Crystal & Symmetry & System & Functional & Remark & Result \\
\hline
Sr$_2$Ca(BO$_3$)$_2$ & C2/m & 600 K & r2SCAN & - & lattice thermal conductivity 1.7 W/(m K); isotopically pure lattice thermal conductivity 1.7 W/(m K); lattice thermal conductivity in 100 nm grains 1.5 W/(m K); lattice thermal diffusivity 0.59 mm²/s; isochoric heat capacity 2.88 MJ/(m³ K); heat capacity weighted anharmonic linewidth percent of frequency 6.9 \\
calcite-type GaBO3 & R-3c & at 300 K & r2SCAN & - & lattice thermal conductivity (a) 17 W/(m K); lattice thermal conductivity (b) 17 W/(m K); lattice thermal conductivity (c) 18 W/(m K) \\
CrTeS & P3m1 & 600 K & r2SCAN+rVV10 & metallic, and in good metals electrons carry most of the heat; the lattice part leaves out scattering by electrons, so may be too high & lattice thermal conductivity 2.3 W/(m K); isotopically pure lattice thermal conductivity 2.3 W/(m K); lattice thermal conductivity in 100 nm grains 1.9 W/(m K); lattice thermal diffusivity 1.3 mm²/s; isochoric heat capacity 1.84 MJ/(m³ K); heat capacity weighted anharmonic linewidth percent of frequency 4.4 \\
NbSe$_2$Cl$_2$ & P$\bar{1}$ & 300 K & r2SCAN+rVV10 & - & lattice thermal conductivity (a) 5.0 W/(m K); lattice thermal conductivity (b) 7.2 W/(m K); lattice thermal conductivity (c) 2.0 W/(m K) \\
BaAu$_2$SiSe$_3$S & P1 & 600 K & r2SCAN+rVV10 & - & lattice thermal conductivity 0.54 W/(m K); isotopically pure lattice thermal conductivity 0.54 W/(m K); lattice thermal conductivity in 100 nm grains 0.49 W/(m K); lattice thermal diffusivity 0.35 mm²/s; isochoric heat capacity 1.55 MJ/(m³ K); heat capacity weighted anharmonic linewidth percent of frequency 7.9 \\
BaPdO$_2$ & Cmcm & 600 K & r2SCAN & - & lattice thermal conductivity (a) 2.0 W/(m K); lattice thermal conductivity (b) 2.8 W/(m K); lattice thermal conductivity (c) 5.7 W/(m K) \\
La$_3$NiAlS$_7$ & P6$_3$ & 300 K & r2SCAN & - & lattice thermal conductivity 1.8 W/(m K); isotopically pure lattice thermal conductivity 1.8 W/(m K); lattice thermal conductivity in 100 nm grains 1.2 W/(m K); lattice thermal diffusivity 1.1 mm²/s; isochoric heat capacity 1.66 MJ/(m³ K); heat capacity weighted anharmonic linewidth percent of frequency 2.3 \\
Be$_3$P$_2$ & P4$_2$/nmc & 600 K & r2SCAN & - & lattice thermal conductivity 7.9 W/(m K); isotopically pure lattice thermal conductivity 7.9 W/(m K); lattice thermal conductivity in 100 nm grains 6.1 W/(m K); lattice thermal diffusivity 2.7 mm²/s; isochoric heat capacity 2.91 MJ/(m³ K); heat capacity weighted anharmonic linewidth percent of frequency 2.9 \\
Sr$_3$ErRhO$_6$ & R$\bar{3}$c & 600 K & r2SCAN & - & lattice thermal conductivity (a) 2.3 W/(m K); lattice thermal conductivity (b) 2.3 W/(m K); lattice thermal conductivity (c) 4.0 W/(m K) \\
PdGeS$_3$ & C2/m & 300 K & r2SCAN+rVV10 & - & lattice thermal conductivity (a) 1.5 W/(m K); lattice thermal conductivity (b) 46 W/(m K); lattice thermal conductivity (c) 1.9 W/(m K) \\
BiSeI & Pnma & at 300 K & r2SCAN+rVV10 & - & lattice thermal conductivity 1.0 W/(m K); isotopically pure lattice thermal conductivity 1.0 W/(m K); lattice thermal conductivity in 100 nm grains 0.82 W/(m K); lattice thermal diffusivity 0.81 mm²/s; isochoric heat capacity 1.23 MJ/(m³ K); heat capacity weighted anharmonic linewidth percent of frequency 2.4 \\
Sr2TbCu2GaO7 & Ima2 & at 300 K & r2SCAN & - & lattice thermal conductivity 3.2 W/(m K); isotopically pure lattice thermal conductivity 3.2 W/(m K); lattice thermal conductivity in 100 nm grains 2.6 W/(m K); lattice thermal diffusivity 1.2 mm²/s; isochoric heat capacity 2.64 MJ/(m³ K); heat capacity weighted anharmonic linewidth percent of frequency 3.1 \\